First-principles data

Task: estimate the HSE06 result for the S–S complex (S_O–S_O) in B4 zinc monoxide (charge +1, spin 1/2, about Cs symmetry, nucleus: Zn with 3 O at 1.94 to 1.95 Å and 1 S at 2.28 Å, 2.28 Å from the atom with the most spin, mean of 2 alike) (remark: this charge is never the stable one; the isotropic part lacks core polarization).
Answer: principal ⁶⁷Zn hyperfine value (smallest in size) -5.72 MHz, principal ⁶⁷Zn hyperfine value (middle in size) -6.04 MHz and principal ⁶⁷Zn hyperfine value (largest in size) -7.56 MHz

Task: estimate the HSE06 result for the Li–Zn complex (Li_Zn–Zn_Ga) in monoclinic indium gallium zinc oxide [P2/m] (Ga and Zn ordered in rows, charge -1, spin 1/2, about C1 symmetry, nucleus: Zn with 4 O at 1.97 to 1.99 Å, 1.97 Å from the atom with the most spin) (remark: the isotropic part lacks core polarization).
Answer: principal ⁶⁷Zn hyperfine value (smallest in size) -17.8 MHz, principal ⁶⁷Zn hyperfine value (middle in size) -18.1 MHz and principal ⁶⁷Zn hyperfine value (largest in size) -21.1 MHz

Q: What does HSE06 give for the Zn–Zr complex (Zn_In–Zr_In) in bixbyite diindium trioxide [Ia-3] (charge +1, spin 1/2, on the In site with 6 O at a mean 2.19 Å and the In site with 6 O at a mean 2.19 Å, about C1 symmetry, nucleus: Zn with 5 O at 2.05 to 2.18 Å, part of the defect, 2.67 Å from the atom with the most spin) (remark: the isotropic part lacks core polarization)?
A: The principal ⁶⁷Zn hyperfine value (smallest in size) is -14.4 MHz, the principal ⁶⁷Zn hyperfine value (middle in size) is -17.4 MHz and the principal ⁶⁷Zn hyperfine value (largest in size) is -17.9 MHz.

Task: estimate the HSE06 result for the Ti–Zn complex (Ti_Al–Zn_Al) in w-aluminium nitride (charge +1, spin 1/2, about Cs symmetry, nucleus: Zn with 4 N at 1.95 to 2.21 Å, part of the defect, 2.21 Å from the atom with the most spin) (remark: the isotropic part lacks core polarization).
Answer: principal ⁶⁷Zn hyperfine value (smallest in size) -39.7 MHz, principal ⁶⁷Zn hyperfine value (middle in size) -63.7 MHz and principal ⁶⁷Zn hyperfine value (largest in size) -68.6 MHz

Q: What does HSE06 give for C on O's site next to Zn on Ga's site in beta-Ga2O3 [C2/m] (charge 0, spin 1/2, on the Ga site with 4 O at a mean 1.84 Å and the O site with 3 Ga at a mean 1.87 Å, about C1 symmetry, nucleus: Zn with 3 O at 1.88 to 1.95 Å and 1 C at 2.15 Å, part of the defect, 2.15 Å from the atom with the most spin) (remark: the isotropic part lacks core polarization)?
A: The principal ⁶⁷Zn hyperfine value (smallest in size) is 60.9 MHz, the principal ⁶⁷Zn hyperfine value (middle in size) is 62.5 MHz and the principal ⁶⁷Zn hyperfine value (largest in size) is 96.3 MHz.